Calculated properties

compound & symmetry & theory & Cu2CdGeSTe3–Ag2CdGeSTe3 mixing energy (Cm endmembers as reference) [meV per atom] \\
\hline
Ag3 Cd2 Cu1 Ge2 S2 Te6 & P1, triclinic & PBEsol & 2.205 \\